CoGaGe (space group F-43m), (110) surface, 9.8 Å film by BEEF-vdW (remark: doubtful: it includes the strain energy of another functional's geometry) → surface energy σ 1.08 J/m^2
Hf3Zr3NiBi2 intermetallic (space group P31m), neutral V_Zr, 27-atom cell, from the pure elements by optB88-vdW (remark: doubtful: it includes the strain energy of another functional's geometry) → formation energy 2.00 eV
Ti2Fe3Pt4 intermetallic (space group C2/m) by PBEsol → unit-cell edge length a 8.517 angstrom, unit-cell edge length b 3.807 angstrom, c 8.050 angstrom, density ρ 13.96 g cm⁻³, average nearest-neighbor distance 2.649 angstrom, conventional unit cell angle β 107.9 deg
Ir2CuZn5 intermetallic (space group I4/mmm), neutral Ir_Cu, 32-atom cell, from the pure elements by MACE-MPA-0 (machine-learned potential) → formation energy 0.39 eV
GeSbTe3, S substituting for Te (next to 1 Ge and 2 Sb) in a sheet, 16.7% S by r²SCAN+SOC → electronic DOS in a window of about ±0.4 eV centered on the Fermi energy 0.434 states/eV per atom
Mg2Cd3HgS6 (space group Cm), neutral Hg-on-Mg antisite (site 2 of 2), 36-atom cell by DD-r²SCANH → calculated widest DOS gap near the Fermi level EF 2.827 eV, calculated E_LUMO − E_HOMO 2.827 eV
ordered Cs0.5Rb0.5PbBi(010) surface (space group Imm2), 10.5 Å film by HSE06 → average nearest-neighbor distance 3.386 angstrom, slab thickness between the outermost nuclei 10.43 angstrom, min. internuclear distance 3.028 angstrom
Cd2P3I(010) surface (space group C2/c), 9.3 Å film by BEEF-vdW (remark: doubtful: it includes the strain energy of another functional's geometry) → surface energy σ 0.73 J/m^2
Ag12CuIn3 intermetallic (space group P4/mmm), neutral O_i, 32-atom cell by HSE06 → electronic DOS in a window of about ±0.4 eV centered on the Fermi energy 0.257 states/eV per atom
Sc6Zn5Sn intermetallic (space group Cmmm) by PBEsol (remark: without LO-TO splitting) → top zone-centre optical mode 254 cm⁻¹
Ga8As3PSb4 (space group R-3m) by PBEsol → mean atomic volume 20.6 Å³/atom
MnFe3Co4Ni8 (space group Pmm2), Cu substituting for Ni (site 1 of 8), 6.25% Cu by PBEsol → electronic DOS in a window of about ±0.4 eV centered on the Fermi energy 0.951 states/eV per atom, spin polarization ratio near the Fermi energy -23.80 %, total spin magnetic moment of the cell 43.5 μB, largest on-site spin moment 3.069 μB